Simulation summary

Ti4Ga2CN in P-3m1, #164, Pb_Ti center (next to 3 C), sublattice concentration 1/16
functional: r2SCAN+SOC
remark: doubtful: it includes the strain energy of another functional's geometry
substitution energy E_sub: 5.6 eV

Si7C in Pm, #6, Mg_Si center (site 2 of 7), sublattice concentration 1/28
functional: r2SCAN+SOC
substitution energy E_sub: 1.2 eV

wurtzite-stannite Cu2HgSiS4, Sn_Hg center, sublattice concentration 1/4
functional: PBEsol
substitution energy E_sub: 0.1 eV

L12 TiPt3, Mo_Ti center, sublattice concentration 1/8
functional: PET-OMat-S (machine-learned potential)
substitution energy E_sub: 3.0 eV

Y4SiAsS2 in P2/m, In substituting for Si, 1 in 4
functional: HSE06
substitution energy E_sub: 1.9 eV

InNbO4 in P2/c, Cd substituting for In, 1 in 4
functional: vdW-DF2
remark: doubtful: it includes the strain energy of another functional's geometry
substitution energy E_sub: 2.0 eV

LaPtAs in P6_3/mmc, #194, Zn_As center, sublattice concentration 1/12
functional: PET-OMat-S (machine-learned potential)
substitution energy E_sub: 1.6 eV

Zr4NiGa in I422, #97, Zn_Ni center, sublattice concentration 1/4
functional: LDA
remark: doubtful: it includes the strain energy of another functional's geometry
substitution energy E_sub: 0.4 eV

Na2Li2CaBi2 in R-3m, #166, P_Bi center, sublattice concentration 1/8
functional: PBEsol
substitution energy E_sub: 0.0 eV

Rb2PdAgF6 in I4/mmm, Ca substituting for Rb, 1 in 6
functional: vdW-DF
remark: doubtful: it includes the strain energy of another functional's geometry
substitution energy E_sub: -1.9 eV

Ag6Zn6Sn in C2/m, #12, Cu_Ag center (site 3 of 3), sublattice concentration 1/12
functional: LDA
remark: doubtful: it includes the strain energy of another functional's geometry
substitution energy E_sub: 0.3 eV

KNbO3 in Amm2, Cs substituting for K, 1 in 6
functional: AM05
remark: doubtful: it includes the strain energy of another functional's geometry
substitution energy E_sub: 1.1 eV

Nb2Si3C5 in P3m1, #156, Ge_C center (site 3 of 5), sublattice concentration 1/20
functional: HSE06
substitution energy E_sub: 3.1 eV

Mg2MoPd9 in P4/mmm, #123, In_Mg center, sublattice concentration 1/8
functional: optPBE-vdW
remark: doubtful: it includes the strain energy of another functional's geometry
substitution energy E_sub: 0.3 eV

AgHg2BS4 in Pmn2_1, #31, Se_S center (site 3 of 3), sublattice concentration 1/16
functional: LDA
remark: doubtful: it includes the strain energy of another functional's geometry
substitution energy E_sub: 0.7 eV

delafossite copper indium oxide in R-3m, #166, Be_In center, sublattice concentration 1/7
functional: SCAN+rVV10
remark: doubtful: it includes the strain energy of another functional's geometry
substitution energy E_sub: -0.2 eV

Au2InSn3 in P-6m2, #187, Hg_Au center (next to 1 Au, 1 In and 6 Sn), sublattice concentration 1/12
functional: MACE-MPA-0 (machine-learned potential)
substitution energy E_sub: 0.7 eV

Ga3Al4P6As in Cm, #8, Si_Ga center (site 1 of 3), sublattice concentration 1/9
functional: HSE06
remark: doubtful: it includes the strain energy of another functional's geometry
substitution energy E_sub: 1.8 eV

Te in Pm-3m, Sb substituting for Te, 1 in 64
functional: PBEsol+D3(BJ)
remark: doubtful: it includes the strain energy of another functional's geometry
substitution energy E_sub: 0.0 eV

MgZn7S5Te3 in Cm, #8, Al_Zn center (site 4 of 7), sublattice concentration 1/14
functional: r2SCAN+SOC
substitution energy E_sub: 1.1 eV

Ca2NiSn2 in C2/m, #12, As_Sn center (9-fold site), sublattice concentration 1/12
functional: PBEsol
substitution energy E_sub: -0.9 eV

ZrWMo2S8 in P3m1, #156, Bi_Mo center (site 2 of 2), sublattice concentration 1/8
functional: HSE06
remark: doubtful: it includes the strain energy of another functional's geometry
substitution energy E_sub: 6.0 eV

wurtzite-stannite Ag2HgSnSe4, In_Ag center, sublattice concentration 1/8
functional: r2SCAN+D3(BJ)
remark: doubtful
substitution energy E_sub: -0.1 eV

MgPd3O6 in Cmmm, Na substituting for Mg, 1 in 4
functional: PET-OMat-S+D3(BJ) (machine-learned potential)
substitution energy E_sub: 3.1 eV